PbCd5Se6 (space group P3m1), +2.4% biaxial strain in the (0001) plane, other dimensions held; PBE (remark: doubtful); strain energy per atom 8.909 meV per atom
FeNiB2 (space group P21/m), +1.6% uniaxial strain along [001]; PET-OMat-S (machine-learned potential); strain energy per atom 1.486 meV per atom; applied uniaxial stress (σ > 0 for tension) 3.756 GPa
Cs3CoBr5 (space group I4/mcm), +1% biaxial strain in the (001) plane; SevenNet-0 (machine-learned potential); strain energy per atom 0.367 meV per atom; average of the two in-plane principal stresses (tension taken as positive) 0.144 GPa
15R-zinc(II) sulfide (space group No. 160), uniaxial [1-100] strain of +1%; Stillinger-Weber (force field); strain energy per atom 0.360 meV per atom; applied uniaxial stress (σ > 0 for tension) 0.593 GPa
TaRu (space group P4/mmm), +2% biaxial strain in the (110) plane; PET-OMAD-S (machine-learned potential); strain energy per atom 10.16 meV per atom; average of the two in-plane principal stresses (tension taken as positive) 4.959 GPa
zinc silicon nitride (ZnSiN2) (space group No. 166), (0001) plane strained biaxially by -3%, remaining dimensions unchanged; SevenNet-l3i5 (machine-learned potential); strain energy per atom 40.70 meV per atom; average of the two in-plane principal stresses (tension taken as positive) -26.42 GPa
delta-gallium(II) selenide, (0001) plane strained biaxially by +2.4%, remaining dimensions unchanged; CHGNet 0.3.0+D3(BJ) (machine-learned potential); strain energy per atom 8.545 meV per atom; average of the two in-plane principal stresses (tension taken as positive) 1.995 GPa
Ti2CuAl (space group P4/mmm), +1% biaxial strain in the (001) plane, other dimensions held; EAM (force field); strain energy per atom 1.544 meV per atom; average of the two in-plane principal stresses (tension taken as positive) 1.342 GPa
In2Ga2As3Sb (space group No. 160), +1.5% [0001] uniaxial strain, lateral dimensions fixed; PBEsol; strain energy per atom 1.765 meV per atom; applied uniaxial stress (σ > 0 for tension) 1.638 GPa
wurtzite InSb (space group P63mc), +2% biaxial strain in the (10-10) plane; PET-MAD-S 1.6 (machine-learned potential); strain energy per atom 7.389 meV per atom; average of the two in-plane principal stresses (tension taken as positive) 1.627 GPa
Ba3TiO5 (space group I4/mcm), +1% biaxial strain in the (110) plane; PET-OMAD-S+D3(BJ) (machine-learned potential); strain energy per atom 1.445 meV per atom; average of the two in-plane principal stresses (tension taken as positive) 1.342 GPa
lutetium chromite (LuCrO3) (space group No. 62), (001) plane strained biaxially by +3%, remaining dimensions unchanged; PET-OMat-S (machine-learned potential) (remark: not the ground state); strain energy per atom 25.24 meV per atom; average of the two in-plane principal stresses (tension taken as positive) 11.42 GPa
IrPt3Si4 (space group No. 6), biaxially strained by -0.75% in the (001) plane; MACE-MPA-0 (machine-learned potential); strain energy per atom 1.597 meV per atom; average of the two in-plane principal stresses (tension taken as positive) -2.289 GPa
Sn2Ge3Si7 (space group No. 8), uniaxial [001] strain of +1.5%; GFN1-xTB (tight binding); strain energy per atom 2.058 meV per atom; applied uniaxial stress (σ > 0 for tension) 1.751 GPa
InAlP2 (space group P-4m2), +0.5% uniaxial strain along [110]; MS2; strain energy per atom 0.116 meV per atom; applied uniaxial stress (σ > 0 for tension) 0.367 GPa
CdZnSe2 (space group No. 160), (0001) plane strained biaxially by +2%, remaining dimensions unchanged; Stillinger-Weber (force field); strain energy per atom 9.480 meV per atom; average of the two in-plane principal stresses (tension taken as positive) 2.919 GPa
Pb2AlNbO6 (space group No. 123), uniaxial [110] strain of +2%; PBE; strain energy per atom 3.717 meV per atom; applied uniaxial stress (σ > 0 for tension) 4.799 GPa
hafnium(IV) selenide (HfSe2), 2D slab, in-plane uniaxial ε = +1.6%, ⊥ shortest lattice translation; LDA; strain energy per atom 2.134 meV per atom; 2D uniaxial stress σ (positive in tension) 1.137 N/m
Sn2GeSi7 (space group No. 160), biaxially strained by +1.5% in the (0001) plane; GFN1-xTB (tight binding); strain energy per atom 3.734 meV per atom; average of the two in-plane principal stresses (tension taken as positive) 1.743 GPa
Na6S5O (space group No. 143), uniaxial [1-100] strain of +1%; PBEsol; strain energy per atom 0.252 meV per atom; applied uniaxial stress (σ > 0 for tension) 0.390 GPa
sodium lutetium sulfide (NaLuS2) (space group No. 166), +4.5% [1-100] uniaxial strain, lateral dimensions fixed; PET-MAD-S 1.6+D3(BJ) (machine-learned potential); strain energy per atom 15.46 meV per atom; applied uniaxial stress (σ > 0 for tension) 5.054 GPa
RuIrSi4 (space group No. 166), biaxially strained by +0.5% in the (0001) plane; PET-MAD-S 1.6 (machine-learned potential) (remark: doubtful: it relaxed to a cell whose proportions differ from the given one's by over 8%); strain energy per atom 0.631 meV per atom; average of the two in-plane principal stresses (tension taken as positive) 1.308 GPa
KNaAl2Te4 (space group I422), +3% uniaxial strain along [001], other dimensions held; r2SCAN; strain energy per atom 6.074 meV per atom; applied uniaxial stress (σ > 0 for tension) 2.055 GPa
Ge2COS (space group No. 9), biaxially strained by -0.75% in the (001) plane; MACE-MPA-0 (machine-learned potential); strain energy per atom 0.591 meV per atom; average of the two in-plane principal stresses (tension taken as positive) -0.716 GPa
BaCaTi2O6 (space group No. 123), biaxially strained by -0.8% in the (110) plane; SevenNet-l3i5+D3(BJ) (machine-learned potential); strain energy per atom 1.712 meV per atom; average of the two in-plane principal stresses (tension taken as positive) -2.854 GPa
Fe2Co3Ni3 (space group No. 47), biaxially strained by +4.5% in the (001) plane; CHGNet 0.3.0 (machine-learned potential); strain energy per atom 9.531 meV per atom; average of the two in-plane principal stresses (tension taken as positive) 3.112 GPa
Ni2Cu (space group I4/mmm), +2% biaxial strain in the (001) plane; MACE-MPA-0 (machine-learned potential); strain energy per atom 5.043 meV per atom; average of the two in-plane principal stresses (tension taken as positive) 3.392 GPa
wurtzite beryllia, uniaxial [0001] strain of -1.6%; PET-OMAD-S+D3(BJ) (machine-learned potential); strain energy per atom 2.561 meV per atom; applied uniaxial stress (σ > 0 for tension) -7.454 GPa
InGaAl2As2Sb2 (space group No. 6), biaxially strained by +1.2% in the (001) plane; PBE; strain energy per atom 2.549 meV per atom; average of the two in-plane principal stresses (tension taken as positive) 1.207 GPa
NbSn2SSe5, sheet, -1% biaxial strain in its plane; PET-OMat-S (machine-learned potential); strain energy per atom 1.664 meV per atom; avg. in-plane σ2D (tension > 0) -0.644 N/m
HfTa5C6 (space group No. 164), +2.4% [0001] uniaxial strain, lateral dimensions fixed; PET-OMat-S (machine-learned potential); strain energy per atom 9.968 meV per atom; applied uniaxial stress (σ > 0 for tension) 11.33 GPa
MgZnO2 (space group No. 8), biaxially strained by -1% in the (001) plane; PET-MAD-S 1.6+D3(BJ) (machine-learned potential); strain energy per atom 1.561 meV per atom; average of the two in-plane principal stresses (tension taken as positive) -2.150 GPa